Relaxed structures from a DFT study of the reaction N-TiI3* + NH3 → N-TiI2(NH2)* + HI (co-reactant's ligand exchange; following N-H* + TiI4 → N-TiI3* + HI; the grafted Ti is bonded to one N and two NH of the surface) on TiN(111), with a full layer of NH in the places of the next N

They can include metastable forms and reference structures, such as a clean host or a free molecule. Learned potentials proposed many of the starting structures, and made any amorphous part.

A slab (H11I3N48O12Ti49), relaxed in r2SCAN+rVV10 with the first 48 atoms held:
123
Lattice="10.3475 0 0 -5.1737 8.9612 0 0 0 25" pbc="T T F"
O 1.725 0 6
O 6.898 0 6
O -0.862 1.494 6
O 4.311 1.494 6
O 1.725 2.987 6
O 6.898 2.987 6
O -0.862 4.481 6
O 4.311 4.481 6
O -3.449 5.974 6
O 1.725 5.974 6
O -0.862 7.468 6
O 4.312 7.468 6
Ti 3.449 0 6.95
Ti 8.623 0 6.95
Ti 0.862 1.494 6.95
Ti 6.036 1.494 6.95
Ti -1.725 2.987 6.95
Ti 3.449 2.987 6.95
Ti 0.862 4.481 6.95
Ti 6.036 4.481 6.95
Ti -1.725 5.974 6.95
Ti 3.449 5.974 6.95
Ti -4.311 7.468 6.95
Ti 0.862 7.468 6.95
N 0 0 8.169
N 5.174 0 8.169
N 2.587 1.494 8.169
N 7.761 1.494 8.169
N 0 2.987 8.169
N 5.174 2.987 8.169
N -2.587 4.481 8.169
N 2.587 4.481 8.169
N 0 5.974 8.169
N 5.174 5.974 8.169
N -2.587 7.468 8.169
N 2.587 7.468 8.169
Ti 1.725 0 9.389
Ti 6.898 0 9.389
Ti -0.862 1.494 9.389
Ti 4.311 1.494 9.389
Ti 1.725 2.987 9.389
Ti 6.898 2.987 9.389
Ti -0.862 4.481 9.389
Ti 4.311 4.481 9.389
Ti -3.449 5.974 9.389
Ti 1.725 5.974 9.389
Ti -0.862 7.468 9.389
Ti 4.312 7.468 9.389
N 3.45 -0.001 10.612
N 8.616 0.004 10.614
N 0.859 1.488 10.609
N 6.034 1.498 10.614
N -1.724 2.987 10.612
N 3.448 2.985 10.61
N 0.866 4.481 10.61
N 6.039 4.48 10.61
N -1.718 5.974 10.609
N 3.449 5.975 10.609
N 0.862 7.475 10.614
N 6.035 7.465 10.61
Ti 5.174 0.012 11.839
Ti 2.58 1.492 11.835
Ti 7.752 1.5 11.838
Ti 0.007 2.984 11.822
Ti 5.168 2.997 11.835
Ti -2.582 4.487 11.835
Ti 2.59 4.486 11.824
Ti 0.012 5.977 11.831
Ti 5.169 5.974 11.824
Ti -2.587 7.461 11.822
Ti 2.593 7.459 11.833
Ti 5.166 8.953 11.83
N 4.312 1.492 13.049
N 1.727 2.983 13.039
N 6.899 2.985 13.049
N -0.841 4.479 13.048
N 4.305 4.492 13.048
N -3.447 5.97 13.039
N 1.727 5.982 13.048
N 4.304 7.469 13.047
N -3.459 8.942 13.048
N 6.89 0.015 13.059
N 9.484 1.49 13.051
N -0.859 7.468 13.051
Ti 8.605 0.003 14.314
Ti 0.854 1.477 14.3
Ti -1.715 2.995 14.297
Ti 3.439 2.953 14.26
Ti 0.877 4.472 14.265
Ti 6.072 4.473 14.26
Ti -1.705 5.973 14.3
Ti 3.439 5.992 14.259
Ti 0.871 7.485 14.314
Ti 6.037 7.452 14.264
Ti -1.735 8.957 14.298
Ti 5.999 1.56 14.352
N 2.565 1.469 15.303
N -2.554 4.488 15.303
N -2.592 7.452 15.35
N 2.583 7.476 15.323
N 5.16 0.01 15.357
N 7.759 1.511 15.357
N 0.017 2.984 15.35
N 5.139 3.046 15.407
N 0.024 5.97 15.352
N 5.166 8.939 15.352
N 2.672 4.458 15.467
N 5.153 5.888 15.467
H 2.614 1.55 16.333
H 2.115 4.548 16.325
H 7.698 4.48 16.333
H 5.344 6.421 16.325
H 5.141 0.054 16.375
H 7.732 1.553 16.375
H 0.012 2.977 16.368
H 0.018 5.981 16.37
H 2.65 7.367 16.356
H -2.586 7.454 16.368
H 5.158 8.947 16.37
Ti 4.433 4.272 16.688
I 3.21 2.484 18.413
I 6.595 4.363 18.411
I 3.259 6.379 18.401

A slab (H11I3N48O12Ti49), relaxed in r2SCAN+rVV10 with the first 48 atoms held:
123
Lattice="10.3475 0 0 -5.1737 8.9612 0 0 0 25" pbc="T T F"
O 1.725 0 6
O 6.898 0 6
O -0.862 1.494 6
O 4.312 1.494 6
O 1.725 2.987 6
O 6.898 2.987 6
O -0.862 4.481 6
O 4.312 4.481 6
O -3.449 5.974 6
O 1.725 5.974 6
O -0.862 7.468 6
O 4.312 7.468 6
Ti 3.449 0 6.95
Ti 8.623 0 6.95
Ti 0.862 1.494 6.95
Ti 6.036 1.494 6.95
Ti -1.725 2.987 6.95
Ti 3.449 2.987 6.95
Ti 0.862 4.481 6.95
Ti 6.036 4.481 6.95
Ti -1.725 5.974 6.95
Ti 3.449 5.974 6.95
Ti -4.312 7.468 6.95
Ti 0.862 7.468 6.95
N 0 0 8.17
N 5.174 0 8.17
N 2.587 1.494 8.17
N 7.761 1.494 8.17
N 0 2.987 8.17
N 5.174 2.987 8.17
N -2.587 4.481 8.17
N 2.587 4.481 8.17
N 0 5.974 8.17
N 5.174 5.974 8.17
N -2.587 7.468 8.17
N 2.587 7.468 8.17
Ti 1.725 0 9.389
Ti 6.898 0 9.389
Ti -0.862 1.494 9.389
Ti 4.312 1.494 9.389
Ti 1.725 2.987 9.389
Ti 6.898 2.987 9.389
Ti -0.862 4.481 9.389
Ti 4.312 4.481 9.389
Ti -3.449 5.974 9.389
Ti 1.725 5.974 9.389
Ti -0.862 7.468 9.389
Ti 4.312 7.468 9.389
N 3.449 0.007 10.614
N 0.863 1.492 10.611
N 6.029 1.499 10.616
N 3.448 2.991 10.613
N 8.619 2.983 10.61
N 0.861 4.478 10.61
N 6.037 4.481 10.613
N -1.722 5.974 10.61
N 3.454 5.975 10.611
N -4.305 7.467 10.609
N 0.862 7.469 10.607
N 3.449 8.96 10.61
Ti 2.587 1.504 11.838
Ti 7.753 1.486 11.832
Ti -0.007 2.984 11.832
Ti 5.166 2.995 11.842
Ti -2.58 4.477 11.825
Ti 2.584 4.489 11.831
Ti 0.003 5.979 11.82
Ti 5.18 5.98 11.837
Ti -2.576 7.471 11.832
Ti 2.581 7.47 11.821
Ti 0.005 8.953 11.833
Ti 5.175 8.955 11.823
N 6.89 0.004 13.048
N 9.476 1.476 13.049
N 1.725 2.984 13.046
N -0.86 4.475 13.038
N 1.72 5.987 13.041
N -0.859 7.477 13.046
N 4.315 7.463 13.038
N 1.728 -0.001 13.053
N 4.305 1.507 13.062
N 6.897 2.984 13.057
N 4.314 4.479 13.051
N -3.429 5.972 13.051
Ti 3.453 0.02 14.315
Ti 0.852 1.487 14.297
Ti 6.018 1.495 14.32
Ti 8.615 2.971 14.307
Ti 3.407 3.053 14.349
Ti 0.849 4.446 14.251
Ti 6.044 4.489 14.307
Ti -1.712 5.968 14.26
Ti 3.483 5.963 14.257
Ti -4.289 7.467 14.304
Ti 0.857 7.489 14.255
Ti 3.453 8.944 14.262
N 5.171 0.004 15.335
N -0.02 2.965 15.311
N 5.2 5.981 15.315
N 5.166 8.943 15.35
N 2.571 1.506 15.357
N 7.756 1.472 15.353
N 5.169 3.002 15.36
N -2.57 4.48 15.352
N 2.552 4.548 15.396
N -2.56 7.462 15.351
N 0.093 5.934 15.452
N 2.549 7.389 15.453
H 0.081 3.025 16.336
H 5.101 6.027 16.341
H -0.466 6.099 16.307
H 2.845 7.876 16.309
H 7.771 1.476 16.37
H 2.535 1.574 16.375
H 5.131 3.023 16.377
H -2.565 4.498 16.369
H -2.525 7.471 16.371
H 0.009 8.824 16.361
H 5.172 8.928 16.369
Ti 1.824 5.766 16.681
I 1.226 3.685 18.383
I 3.897 6.497 18.409
I 0.093 7.458 18.397

A slab (H14I3N49O12Ti49), relaxed in r2SCAN+rVV10 with the first 48 atoms held:
127
Lattice="10.3475 0 0 -5.1737 8.9612 0 0 0 25" pbc="T T F"
O 1.725 0 6
O 6.898 0 6
O -0.862 1.494 6
O 4.312 1.494 6
O 1.725 2.987 6
O 6.898 2.987 6
O -0.862 4.481 6
O 4.312 4.481 6
O -3.449 5.974 6
O 1.725 5.974 6
O -0.862 7.468 6
O 4.312 7.468 6
Ti 3.449 0 6.95
Ti 8.623 0 6.95
Ti 0.862 1.494 6.95
Ti 6.036 1.494 6.95
Ti -1.725 2.987 6.95
Ti 3.449 2.987 6.95
Ti 0.862 4.481 6.95
Ti 6.036 4.481 6.95
Ti -1.725 5.974 6.95
Ti 3.449 5.974 6.95
Ti -4.312 7.468 6.95
Ti 0.862 7.468 6.95
N 0 0 8.17
N 5.174 0 8.17
N 2.587 1.494 8.17
N 7.761 1.494 8.17
N 0 2.987 8.17
N 5.174 2.987 8.17
N -2.587 4.481 8.17
N 2.587 4.481 8.17
N 0 5.974 8.17
N 5.174 5.974 8.17
N -2.587 7.468 8.17
N 2.587 7.468 8.17
Ti 1.725 0 9.389
Ti 6.898 0 9.389
Ti -0.862 1.494 9.389
Ti 4.312 1.494 9.389
Ti 1.725 2.987 9.389
Ti 6.898 2.987 9.389
Ti -0.862 4.481 9.389
Ti 4.312 4.481 9.389
Ti -3.449 5.974 9.389
Ti 1.725 5.974 9.389
Ti -0.862 7.468 9.389
Ti 4.312 7.468 9.389
N 3.448 0.008 10.616
N 0.863 1.493 10.613
N 6.029 1.498 10.614
N 3.447 2.992 10.614
N 8.621 2.981 10.609
N 0.861 4.478 10.61
N 6.038 4.48 10.613
N -1.722 5.974 10.611
N 3.454 5.975 10.609
N -4.304 7.467 10.61
N 0.861 7.469 10.609
N 3.449 8.959 10.61
Ti 2.587 1.508 11.841
Ti 7.75 1.487 11.829
Ti -0.007 2.989 11.836
Ti 5.165 2.993 11.842
Ti -2.577 4.474 11.822
Ti 2.583 4.492 11.83
Ti 0.002 5.981 11.825
Ti 5.18 5.978 11.835
Ti -2.574 7.469 11.833
Ti 2.58 7.466 11.82
Ti 0.005 8.953 11.834
Ti 5.176 8.953 11.824
N 6.892 0.002 13.046
N 9.476 1.475 13.047
N 1.723 2.981 13.048
N -0.862 4.476 13.039
N 4.314 4.479 13.047
N -3.43 5.977 13.05
N 1.717 5.986 13.043
N -0.86 7.477 13.049
N 4.316 7.463 13.036
N 1.728 0 13.055
N 4.304 1.507 13.062
N 6.898 2.985 13.053
Ti 3.488 5.968 14.248
Ti 3.458 0.019 14.315
Ti 0.848 1.482 14.316
Ti 6.018 1.503 14.314
Ti 8.613 2.969 14.301
Ti 3.416 3.057 14.346
Ti 0.854 4.444 14.251
Ti 6.05 4.491 14.296
Ti -1.708 5.963 14.262
Ti -4.3 7.482 14.327
Ti 0.847 7.487 14.257
Ti 3.456 8.95 14.262
N 5.171 0.008 15.333
N -0.019 2.964 15.313
N 5.204 5.981 15.313
N 5.166 8.947 15.334
N 2.575 1.506 15.358
N 7.754 1.467 15.35
N 5.172 3.008 15.357
N -2.566 4.479 15.351
N 2.547 4.542 15.403
N -2.564 7.463 15.354
N 0.09 5.965 15.463
N 2.576 7.366 15.467
H -0.007 3.07 16.339
H -0.493 5.949 16.31
H 5.098 5.934 16.338
H 2.758 7.937 16.306
H 10.275 0.054 16.395
H 7.737 1.45 16.37
H 2.566 1.544 16.376
H 5.135 3.071 16.375
H -2.561 4.463 16.37
H -2.578 7.46 16.371
H 0.105 8.893 16.36
Ti 1.85 5.787 16.653
N 10.075 0.219 18.145
H 9.121 0.006 18.433
I 0.199 4.304 18.425
I 3.957 5.335 18.405
I 1.152 8.117 18.428
H -0.063 1.158 18.472
H -4.853 8.539 18.661

A slab (H14I3N49O12Ti49), relaxed in r2SCAN+rVV10 with the first 48 atoms held:
127
Lattice="10.3475 0 0 -5.1737 8.9612 0 0 0 25" pbc="T T F"
O 1.725 0 6
O 6.898 0 6
O -0.862 1.494 6
O 4.312 1.494 6
O 1.725 2.987 6
O 6.898 2.987 6
O -0.862 4.481 6
O 4.312 4.481 6
O -3.449 5.974 6
O 1.725 5.974 6
O -0.862 7.468 6
O 4.312 7.468 6
Ti 3.449 0 6.95
Ti 8.623 0 6.95
Ti 0.862 1.494 6.95
Ti 6.036 1.494 6.95
Ti -1.725 2.987 6.95
Ti 3.449 2.987 6.95
Ti 0.862 4.481 6.95
Ti 6.036 4.481 6.95
Ti -1.725 5.974 6.95
Ti 3.449 5.974 6.95
Ti -4.312 7.468 6.95
Ti 0.862 7.468 6.95
N 0 0 8.17
N 5.174 0 8.17
N 2.587 1.494 8.17
N 7.761 1.494 8.17
N 0 2.987 8.17
N 5.174 2.987 8.17
N -2.587 4.481 8.17
N 2.587 4.481 8.17
N 0 5.974 8.17
N 5.174 5.974 8.17
N -2.587 7.468 8.17
N 2.587 7.468 8.17
Ti 1.725 0 9.389
Ti 6.898 0 9.389
Ti -0.862 1.494 9.389
Ti 4.312 1.494 9.389
Ti 1.725 2.987 9.389
Ti 6.898 2.987 9.389
Ti -0.862 4.481 9.389
Ti 4.312 4.481 9.389
Ti -3.449 5.974 9.389
Ti 1.725 5.974 9.389
Ti -0.862 7.468 9.389
Ti 4.312 7.468 9.389
N 3.45 0.009 10.614
N 0.863 1.492 10.611
N 6.03 1.5 10.618
N 3.447 2.991 10.613
N 8.62 2.982 10.61
N 0.86 4.478 10.611
N 6.037 4.48 10.612
N -1.721 5.974 10.61
N 3.453 5.975 10.611
N -4.304 7.466 10.609
N 0.862 7.47 10.608
N 3.449 8.958 10.61
Ti 2.586 1.505 11.841
Ti 7.755 1.484 11.832
Ti -0.005 2.983 11.834
Ti 5.163 2.996 11.84
Ti -2.579 4.476 11.823
Ti 2.581 4.489 11.83
Ti 0.005 5.981 11.82
Ti 5.177 5.981 11.836
Ti -2.574 7.473 11.83
Ti 2.58 7.47 11.825
Ti 0.006 8.953 11.834
Ti 5.176 8.951 11.821
N 6.89 0.003 13.049
N 1.725 2.984 13.047
N -0.86 4.474 13.036
N 4.317 4.48 13.049
N -3.428 5.973 13.048
N 1.719 5.986 13.043
N -0.86 7.475 13.047
N 4.315 7.465 13.038
N 1.727 0 13.053
N 4.304 1.507 13.061
N 9.473 1.478 13.05
N 6.897 2.984 13.055
Ti 0.849 4.444 14.248
Ti 3.452 0.02 14.314
Ti 0.85 1.488 14.297
Ti 6.016 1.495 14.316
Ti 8.607 2.984 14.327
Ti 3.407 3.053 14.346
Ti 6.055 4.489 14.317
Ti -1.716 5.963 14.263
Ti 3.486 5.964 14.252
Ti -4.289 7.469 14.3
Ti 0.854 7.491 14.257
Ti 3.452 8.944 14.262
N 5.169 0.006 15.334
N -0.02 2.964 15.314
N -2.57 4.481 15.334
N 5.204 5.979 15.313
N 2.57 1.506 15.357
N 7.754 1.472 15.354
N 5.169 3.004 15.359
N 2.555 4.546 15.403
N -2.56 7.46 15.351
N 5.165 8.943 15.35
N 0.095 5.932 15.467
N 2.551 7.386 15.463
H 0.072 3.031 16.339
H 5.108 6.023 16.339
H -0.492 6.058 16.307
H 2.853 7.884 16.31
H 7.764 1.481 16.371
H 2.535 1.571 16.374
H 5.14 3.033 16.376
H -2.595 4.569 16.395
H -2.535 7.466 16.37
H 0.008 8.836 16.361
H 5.174 8.929 16.369
Ti 1.825 5.772 16.655
N -2.637 4.825 18.147
I 1.171 3.719 18.404
H -1.968 5.537 18.436
I 3.936 6.456 18.426
I 0.156 7.541 18.429
H 6.795 5.123 18.472
H 7.958 3.988 18.665

A slab (H11I3N48O12Ti49), relaxed in r2SCAN+rVV10 with the first 48 atoms held:
123
Lattice="10.3475 0 0 -5.1737 8.9612 0 0 0 25" pbc="T T F"
O 1.725 0 6
O 6.898 0 6
O -0.862 1.494 6
O 4.312 1.494 6
O 1.725 2.987 6
O 6.898 2.987 6
O -0.862 4.481 6
O 4.312 4.481 6
O -3.449 5.974 6
O 1.725 5.974 6
O -0.862 7.468 6
O 4.312 7.468 6
Ti 3.449 0 6.95
Ti 8.623 0 6.95
Ti 0.862 1.494 6.95
Ti 6.036 1.494 6.95
Ti -1.725 2.987 6.95
Ti 3.449 2.987 6.95
Ti 0.862 4.481 6.95
Ti 6.036 4.481 6.95
Ti -1.725 5.974 6.95
Ti 3.449 5.974 6.95
Ti -4.312 7.468 6.95
Ti 0.862 7.468 6.95
N 0 0 8.17
N 5.174 0 8.17
N 2.587 1.494 8.17
N 7.761 1.494 8.17
N 0 2.987 8.17
N 5.174 2.987 8.17
N -2.587 4.481 8.17
N 2.587 4.481 8.17
N 0 5.974 8.17
N 5.174 5.974 8.17
N -2.587 7.468 8.17
N 2.587 7.468 8.17
Ti 1.725 0 9.389
Ti 6.898 0 9.389
Ti -0.862 1.494 9.389
Ti 4.312 1.494 9.389
Ti 1.725 2.987 9.389
Ti 6.898 2.987 9.389
Ti -0.862 4.481 9.389
Ti 4.312 4.481 9.389
Ti -3.449 5.974 9.389
Ti 1.725 5.974 9.389
Ti -0.862 7.468 9.389
Ti 4.312 7.468 9.389
N 3.449 0.008 10.614
N 0.863 1.493 10.613
N 6.03 1.498 10.615
N 3.447 2.992 10.614
N 8.62 2.982 10.609
N 0.861 4.478 10.61
N 6.037 4.481 10.613
N -1.721 5.974 10.611
N 3.453 5.974 10.61
N -4.304 7.468 10.609
N 0.862 7.468 10.61
N 3.449 8.958 10.611
Ti 2.587 1.505 11.839
Ti 7.753 1.485 11.83
Ti -0.007 2.987 11.835
Ti 5.165 2.993 11.839
Ti -2.579 4.478 11.823
Ti 2.582 4.49 11.836
Ti 0.003 5.979 11.824
Ti 5.179 5.98 11.835
Ti -2.575 7.471 11.831
Ti 2.582 7.468 11.824
Ti 0.006 8.953 11.833
Ti 5.174 8.955 11.823
N 6.891 0.002 13.047
N 9.476 1.474 13.049
N 1.726 2.985 13.049
N -0.86 4.476 13.04
N 4.313 4.479 13.049
N -3.428 5.973 13.048
N 1.718 5.986 13.048
N -0.86 7.476 13.048
N 4.314 7.464 13.039
N 1.728 0 13.052
N 4.303 1.508 13.06
N 6.897 2.984 13.051
Ti 3.458 0.018 14.314
Ti 0.853 1.491 14.299
Ti 6.018 1.497 14.314
Ti 8.615 2.97 14.3
Ti 0.852 4.447 14.261
Ti 6.046 4.489 14.297
Ti -1.71 5.965 14.265
Ti 3.486 5.967 14.26
Ti -4.291 7.467 14.3
Ti 0.852 7.485 14.258
Ti 3.451 8.946 14.265
Ti 3.412 3.055 14.352
N 5.17 0.008 15.323
N -0.021 2.962 15.304
N 5.207 5.981 15.302
N 2.573 1.503 15.358
N 7.753 1.471 15.352
N 5.173 3.005 15.358
N -2.57 4.477 15.351
N 2.552 4.54 15.407
N -2.563 7.463 15.352
N 5.169 8.945 15.351
N 0.085 5.954 15.467
N 2.568 7.381 15.466
H 0.022 3.047 16.334
H -0.474 6.034 16.325
H 5.111 5.968 16.333
H 2.748 7.918 16.324
H 2.557 1.545 16.376
H 7.741 1.477 16.37
H 5.145 3.048 16.375
H -2.575 4.469 16.369
H -2.571 7.473 16.37
H 0.069 8.864 16.356
H 5.174 8.948 16.369
Ti 1.848 5.768 16.688
I 0.569 4.018 18.414
I 4.011 5.802 18.41
I 0.737 7.909 18.401

A slab (H13I2N49O12Ti49), relaxed in r2SCAN+rVV10 with the first 48 atoms held:
125
Lattice="10.3475 0 0 -5.1737 8.9612 0 0 0 25" pbc="T T F"
O 1.725 0 6
O 6.898 0 6
O -0.862 1.494 6
O 4.312 1.494 6
O 1.725 2.987 6
O 6.898 2.987 6
O -0.862 4.481 6
O 4.312 4.481 6
O -3.449 5.974 6
O 1.725 5.974 6
O -0.862 7.468 6
O 4.312 7.468 6
Ti 3.449 0 6.95
Ti 8.623 0 6.95
Ti 0.862 1.494 6.95
Ti 6.036 1.494 6.95
Ti -1.725 2.987 6.95
Ti 3.449 2.987 6.95
Ti 0.862 4.481 6.95
Ti 6.036 4.481 6.95
Ti -1.725 5.974 6.95
Ti 3.449 5.974 6.95
Ti -4.312 7.468 6.95
Ti 0.862 7.468 6.95
N 0 0 8.17
N 5.174 0 8.17
N 2.587 1.494 8.17
N 7.761 1.494 8.17
N 0 2.987 8.17
N 5.174 2.987 8.17
N -2.587 4.481 8.17
N 2.587 4.481 8.17
N 0 5.974 8.17
N 5.174 5.974 8.17
N -2.587 7.468 8.17
N 2.587 7.468 8.17
Ti 1.725 0 9.389
Ti 6.898 0 9.389
Ti -0.862 1.494 9.389
Ti 4.312 1.494 9.389
Ti 1.725 2.987 9.389
Ti 6.898 2.987 9.389
Ti -0.862 4.481 9.389
Ti 4.312 4.481 9.389
Ti -3.449 5.974 9.389
Ti 1.725 5.974 9.389
Ti -0.862 7.468 9.389
Ti 4.312 7.468 9.389
N 3.447 0.006 10.615
N 8.624 0 10.608
N 0.864 1.493 10.615
N 6.031 1.499 10.615
N 3.447 2.99 10.615
N 8.621 2.985 10.609
N 0.861 4.478 10.611
N 6.037 4.48 10.614
N -1.724 5.974 10.612
N 3.453 5.973 10.61
N -4.306 7.467 10.611
N 0.861 7.469 10.608
Ti 2.59 1.502 11.845
Ti 7.758 1.49 11.827
Ti -0.008 2.985 11.836
Ti 5.164 2.994 11.845
Ti -2.583 4.477 11.83
Ti 2.582 4.484 11.834
Ti 0.005 5.981 11.824
Ti 5.183 5.978 11.839
Ti -2.58 7.471 11.837
Ti 2.581 7.471 11.816
Ti 0.003 8.956 11.828
Ti 5.175 8.953 11.827
N 9.477 1.478 13.05
N -0.858 4.476 13.041
N 1.716 5.984 13.041
N -0.861 7.477 13.048
N 4.318 7.466 13.035
N 1.718 8.96 13.041
N 1.727 0 13.06
N 4.302 1.505 13.063
N 1.727 2.986 13.054
N 6.899 2.988 13.055
N 4.318 4.475 13.052
N -3.437 5.974 13.06
Ti 3.48 5.972 14.225
Ti 3.46 0.018 14.32
Ti 0.857 1.495 14.299
Ti 6.027 1.496 14.289
Ti 8.615 2.968 14.305
Ti 0.856 4.455 14.269
Ti 6.045 4.496 14.321
Ti -1.711 5.965 14.261
Ti -4.294 7.467 14.319
Ti 0.845 7.48 14.262
Ti 3.453 8.952 14.251
Ti 3.42 3.053 14.354
N 5.177 0.005 15.34
N 7.754 1.468 15.347
N -0.016 2.971 15.32
N 5.193 5.984 15.338
N 2.579 1.504 15.364
N 5.175 3 15.364
N -2.564 4.478 15.356
N 2.555 4.539 15.4
N 0.067 5.975 15.423
N 2.573 7.384 15.423
N -2.564 7.465 15.357
N 5.162 8.95 15.353
H 0.002 3.077 16.344
H -0.413 5.937 16.329
H 4.953 5.983 16.337
H 2.747 7.941 16.277
H 10.308 0.025 16.369
H 7.732 1.424 16.366
H 2.553 1.532 16.38
H 5.211 2.932 16.377
H -2.518 4.466 16.373
H -2.55 7.438 16.373
H 0.128 8.895 16.359
Ti 1.975 5.791 16.716
N 3.508 5.536 17.839
H 3.981 4.64 17.888
I 0.274 4.36 18.437
I 1.436 8.193 18.446
H 3.612 6.023 18.721

A slab (H13I2N49O12Ti49), relaxed in r2SCAN+rVV10 with the first 48 atoms held:
125
Lattice="10.3475 0 0 -5.1737 8.9612 0 0 0 25" pbc="T T F"
O 1.725 0 6
O 6.898 0 6
O -0.862 1.494 6
O 4.312 1.494 6
O 1.725 2.987 6
O 6.898 2.987 6
O -0.862 4.481 6
O 4.312 4.481 6
O -3.449 5.974 6
O 1.725 5.974 6
O -0.862 7.468 6
O 4.312 7.468 6
Ti 3.449 0 6.95
Ti 8.623 0 6.95
Ti 0.862 1.494 6.95
Ti 6.036 1.494 6.95
Ti -1.725 2.987 6.95
Ti 3.449 2.987 6.95
Ti 0.862 4.481 6.95
Ti 6.036 4.481 6.95
Ti -1.725 5.974 6.95
Ti 3.449 5.974 6.95
Ti -4.312 7.468 6.95
Ti 0.862 7.468 6.95
N 0 0 8.17
N 5.174 0 8.17
N 2.587 1.494 8.17
N 7.761 1.494 8.17
N 0 2.987 8.17
N 5.174 2.987 8.17
N -2.587 4.481 8.17
N 2.587 4.481 8.17
N 0 5.974 8.17
N 5.174 5.974 8.17
N -2.587 7.468 8.17
N 2.587 7.468 8.17
Ti 1.725 0 9.389
Ti 6.898 0 9.389
Ti -0.862 1.494 9.389
Ti 4.312 1.494 9.389
Ti 1.725 2.987 9.389
Ti 6.898 2.987 9.389
Ti -0.862 4.481 9.389
Ti 4.312 4.481 9.389
Ti -3.449 5.974 9.389
Ti 1.725 5.974 9.389
Ti -0.862 7.468 9.389
Ti 4.312 7.468 9.389
N 3.448 0.008 10.613
N 8.624 -0.001 10.612
N 0.863 1.493 10.613
N 6.032 1.499 10.615
N 3.448 2.99 10.614
N 8.621 2.982 10.609
N 0.862 4.477 10.609
N 6.037 4.48 10.615
N -1.724 5.974 10.608
N 3.453 5.974 10.61
N -4.307 7.468 10.609
N 0.863 7.47 10.606
Ti 2.586 1.505 11.843
Ti 7.756 1.49 11.836
Ti -0.007 2.98 11.837
Ti 5.166 2.99 11.844
Ti -2.578 4.476 11.826
Ti 2.587 4.487 11.833
Ti 0.002 5.982 11.816
Ti 5.18 5.981 11.836
Ti -2.58 7.47 11.827
Ti 2.58 7.466 11.823
Ti -5.17 8.958 11.83
Ti 0.005 8.956 11.827
N 6.891 0.004 13.047
N -0.863 4.474 13.034
N -3.432 5.974 13.049
N 1.721 5.986 13.041
N -0.857 7.474 13.041
N 4.314 7.462 13.041
N 1.724 0 13.055
N 4.306 1.508 13.062
N 9.48 1.483 13.059
N 1.726 2.979 13.051
N 6.898 2.985 13.059
N 4.311 4.478 13.053
Ti 0.85 4.454 14.224
Ti -1.716 5.967 14.25
Ti 3.454 0.01 14.289
Ti 0.846 1.495 14.32
Ti 6.017 1.494 14.317
Ti 8.616 2.973 14.317
Ti 6.04 4.487 14.298
Ti 3.476 5.968 14.269
Ti -4.289 7.467 14.306
Ti 0.862 7.489 14.262
Ti 3.452 8.946 14.261
Ti 3.409 3.047 14.354
N 5.169 0.001 15.339
N -0.018 2.976 15.337
N 5.197 5.981 15.319
N -2.56 7.461 15.346
N 2.576 1.499 15.363
N 7.752 1.473 15.354
N 5.17 3 15.362
N -2.57 4.485 15.352
N 2.553 4.537 15.399
N 0.081 5.944 15.423
N 2.553 7.41 15.424
N 5.166 8.941 15.356
H 0.101 3.181 16.336
H 5.097 6.016 16.343
H -0.488 6.071 16.277
H 2.827 7.806 16.33
H 2.617 1.435 16.376
H 7.765 1.456 16.371
H 5.16 3.034 16.379
H -2.585 4.525 16.368
H -2.508 7.454 16.365
H -0.003 8.82 16.358
H 5.152 8.895 16.373
Ti 1.759 5.665 16.716
N 1.209 4.21 17.837
H 1.752 3.355 17.888
I 3.849 6.413 18.437
I -0.044 7.34 18.444
H 0.737 4.364 18.72
